tetragonal ordered Hf₀.₅Ti₀.₅Rh₃ (space group P4/mmm) / DFT-PBEsol / bulk modulus B 253 GPa
InAl2BSb4 (space group Amm2) / DFT-PBEsol / bulk modulus B 55 GPa
cubic ScAuZnAl (space group F4̄3m) / DFT-PBEsol / bulk modulus B 113 GPa
CuGa2PSe2 (space group I-4m2) / PET-OMat-S (machine-learned potential) / bulk modulus B 65 GPa
rhombohedral In₂Al₅As₄Sb₃ (space group R3m) / N12 / bulk modulus B 58 GPa
tetragonal LaMo₂Ge₂C (space group P4/mmm) / HSE12s / bulk modulus B 176 GPa
tetragonal VW₃ (space group P4/mmm) / DFT-PBEsol / bulk modulus B 295 GPa
tetragonal ordered In₀.₂Ga₀.₈Sb (space group I4̄) / DFT-PBEsol / bulk modulus B 49 GPa
orthorhombic HfTaB₄ (space group Immm) / DFT-PBEsol / bulk modulus B 290 GPa
monoclinic ordered Si₀.₇₅Ge₀.₂₅N (space group Pm) / PET-OMat-S (machine-learned potential) / bulk modulus B 118 GPa
orthorhombic Ga₃BP₃Bi (space group Amm2) / DFT-PBEsol / bulk modulus B 81 GPa
wurtz-stannite AgCd₂GaSe₄ / DFT-PBEsol / bulk modulus B 55 GPa
monoclinic HfMoTi₂Si₄ (space group Pm) / DFT-PBEsol / bulk modulus B 171 GPa
monoclinic Ga₂S₅ (space group C2/m) / HSE06+D3(BJ) / bulk modulus B 27 GPa
orthorhombic TaPt₂ (space group Immm) / hybrid DFT (HSE06) / bulk modulus B 280 GPa
orthorhombic MgLu₃O (space group Pmmm) / DFT-PBEsol / bulk modulus B 69 GPa
cubic CsVF₃ (space group Pm3̄m) / PBEsol+D3(BJ)-ATM / bulk modulus B 81 GPa
tetragonal PdAgAl₂ (space group P4/mmm) / DFT-PBEsol / bulk modulus B 135 GPa
orthorhombic SrPb₄Se₄S (space group Immm) / hybrid DFT (HSE06) / bulk modulus B 51 GPa
tetragonal Ti₂CuAl (space group P4/mmm) / EAM (force field) (remark: doubtful: it relaxed to a cell whose proportions differ from the given one's by over 8%) / bulk modulus B 103 GPa
triclinic Y₂Cl₂IBr₃ (space group P1) / PET-OMat-S+D3(BJ) (machine-learned potential) / bulk modulus B 10 GPa
tetragonal AgCuHgSnTe₄ (space group I4̄) / PET-OMAD-S (machine-learned potential) / bulk modulus B 45 GPa
tetragonal B₂AsSb (space group P4̄m2) / DFT (r2SCAN) / bulk modulus B 119 GPa
TaTiHfNb3Si4 (space group Pm) / PET-OMat-S (machine-learned potential) / bulk modulus B 176 GPa
orthorhombic CuAl₃Ga₂O₈ (space group Imm2) / MACE-MPA-0 (machine-learned potential) / bulk modulus B 189 GPa
monoclinic Ca₃La₃AsP₂S₃ (space group Cm) / HISS / bulk modulus B 63 GPa
triclinic Na₂InSbIBr₅ (space group P1) / DFT-PBEsol / bulk modulus B 16 GPa
tetragonal Mg₂AuAg (space group P4/mmm) / DFT-PBEsol / bulk modulus B 83 GPa
cubic ZrNiCu₄ (space group F4̄3m) / DFT-PBEsol / bulk modulus B 170 GPa
hexagonal MgCuP (space group P6₃mc) / PET-OMAD-S (machine-learned potential) (remark: doubtful: it relaxed to a cell whose proportions differ from the given one's by over 8%) / bulk modulus B 87 GPa
MnCo2Ni2 (space group C2/m) / MEAM (force field) / bulk modulus B 183 GPa
monoclinic Sr₃CaAu₄P₄ (space group C2/m) / PET-OMat-S (machine-learned potential) / bulk modulus B 65 GPa